## Mo1 N4 W1 Zr2 (Cm, No. 8), ε_biax = +0.5% in the (001) plane
GGA-PBEsol results
electronic DOS in a window of about ±0.2 eV centered on the Fermi energy: 0.297 states/eV per atom
strain energy per atom: 1.083 meV per atom
mean in-plane stress σ_∥ (positive = tensile): 3.224 GPa

## α-MoSi2 (I4/mmm), at 8 GPa
GGA-PBE results
electronic DOS in a window of about ±0.2 eV centered on the Fermi energy: 0.083 states/eV per atom

## CdNi3O4 (Pm-3m)
GGA-PBEsol results
remark: doubtful
electronic DOS in a window of about ±0.2 eV centered on the Fermi energy: 0.845 states/eV per atom
spin polarization near the Fermi level: -13.99 %
largest single-site spin moment (m_max): 0.445 μB

## C2 N3 Nb4 Zr1 (R-3m, No. 166)
GGA-PBE results
electronic DOS in a window of about ±0.2 eV centered on the Fermi energy: 0.423 states/eV per atom

## Fe4CoNi (Pm)
vdW-DF-C09 results
electronic DOS in a window of about ±0.2 eV centered on the Fermi energy: 0.928 states/eV per atom
spin polarization near the Fermi level: -36.87 %
largest single-site spin moment (m_max): 2.515 μB

## Fe6 Ga1 Sn1 (P4/mmm, No. 123), at 15 GPa
GGA-PBE results
electronic DOS in a window of about ±0.2 eV centered on the Fermi energy: 0.614 states/eV per atom
spin polarization near the Fermi level: -42.68 %
largest single-site spin moment (m_max): 2.210 μB

## As3 Ge5 (Pm-3m, No. 221)
WC results
remark: doubtful
electronic DOS in a window of about ±0.2 eV centered on the Fermi energy: 0.518 states/eV per atom

## TiNbVN3 (Imm2), +2.25% shear strain between [100] and [001]
r2SCAN meta-GGA results
electronic DOS in a window of about ±0.2 eV centered on the Fermi energy: 0.526 states/eV per atom
strain energy per atom: 3.266 meV per atom
shear stress component: 4.942 GPa

## Au1 Co1 Si4 (R-3m, No. 166)
GGA-PBEsol results
electronic DOS in a window of about ±0.2 eV centered on the Fermi energy: 0.361 states/eV per atom

## Cu4 Rb1 S3 (P4/mmm, No. 123), +1.8% shear, axes [110] and [001]
GGA-PBE results
electronic DOS in a window of about ±0.2 eV centered on the Fermi energy: 0.517 states/eV per atom
strain energy per atom: 0.314 meV per atom
shear stress component: 0.325 GPa

## S2 Ti1 (P-3m1, No. 164), ε_biax = +3% in the (0001) plane
PBE+D3(BJ) results
remark: doubtful
electronic DOS in a window of about ±0.2 eV centered on the Fermi energy: 0.143 states/eV per atom

## dhcp Al (P63/mmc, No. 194)
GGA-PBE results
electronic DOS in a window of about ±0.2 eV centered on the Fermi energy: 0.409 states/eV per atom
mean carrier speed at the Fermi energy: 13.03 10⁵ m/s

## Sn (Ia-3), +1% uniaxial strain along [001]
rev-vdW-DF2 results
electronic DOS in a window of about ±0.2 eV centered on the Fermi energy: 0.318 states/eV per atom
strain energy per atom: 0.475 meV per atom
uniaxial tensile stress (negative in compression): 0.422 GPa

## Nb1 S4 Sb1 (P-6m2, No. 187)
GGA-PBE results
electronic DOS in a window of about ±0.2 eV centered on the Fermi energy: 0.681 states/eV per atom

## Al1 O2 Se2 Ta1 (Cmmm, No. 65)
GGA-PBE results
electronic DOS in a window of about ±0.2 eV centered on the Fermi energy: 0.163 states/eV per atom

## Cr1 Ge4 Mn3 (R3, No. 146)
r2SCAN meta-GGA results
electronic DOS in a window of about ±0.2 eV centered on the Fermi energy: 0.436 states/eV per atom
spin polarization near the Fermi level: -35.94 %
largest single-site spin moment (m_max): 2.809 μB

## Cr3PdN (Pm-3m)
GGA-PBEsol results
remark: doubtful
electronic DOS in a window of about ±0.2 eV centered on the Fermi energy: 1.372 states/eV per atom
VRH shear modulus G: 154.2 GPa
E_VRH: 391.9 GPa
C11: 551.2 GPa
C12: 152.8 GPa
C44: 129.8 GPa

## Co1 Cu1 (P-6m2, No. 187), ε_biax = -0.8% in the (10-10) plane
WC results
electronic DOS in a window of about ±0.2 eV centered on the Fermi energy: 1.032 states/eV per atom
mean carrier speed at the Fermi energy: 3.140 10⁵ m/s
spin polarization near the Fermi level: -65.99 %
largest single-site spin moment (m_max): 1.621 μB

## Al1 Bi2 In1 (R3m, No. 160), ε_biax = +1.6% in the (0001) plane
revTPSS results
remark: doubtful
electronic DOS in a window of about ±0.2 eV centered on the Fermi energy: 0.049 states/eV per atom

## Ca2 Ge4 Hf1 Mg2 Sc1 (Amm2, No. 38), ε_biax = -0.8% in the (001) plane
GGA-PBE results
electronic DOS in a window of about ±0.2 eV centered on the Fermi energy: 0.355 states/eV per atom

## Hg2 S1 Se1 (R-3m, No. 166)
rev-vdW-DF2 results
electronic DOS in a window of about ±0.2 eV centered on the Fermi energy: 0.516 states/eV per atom
mean carrier speed at the Fermi energy: 5.033 10⁵ m/s

## Fe1 S1 (P63/mmc, No. 194)
PW91 results
electronic DOS in a window of about ±0.2 eV centered on the Fermi energy: 1.038 states/eV per atom
mean carrier speed at the Fermi energy: 2.560 10⁵ m/s

## InAlPSb (P3m1), -1.6% biaxial strain in the (10-10) plane
GGA-PBE results
electronic DOS in a window of about ±0.2 eV centered on the Fermi energy: 0.074 states/eV per atom
strain energy per atom: 4.503 meV per atom
mean in-plane stress σ_∥ (positive = tensile): -1.648 GPa

## Li1 Mg7 (P-6m2, No. 187)
r2SCAN meta-GGA results
electronic DOS in a window of about ±0.2 eV centered on the Fermi energy: 0.345 states/eV per atom